Calculated properties

When an O atom (bonded to 2 In and 1 Ga at 1.84 to 2.16 Å) in a-InGaZnO₄ (low density, 5.53 g/cc) (defect-free, quenched sample 4) is calculated with r2SCAN with semicore states (remark: such values missed their lab check; a learned potential made the glass), the ¹⁷O C_Q is 4.60 MHz.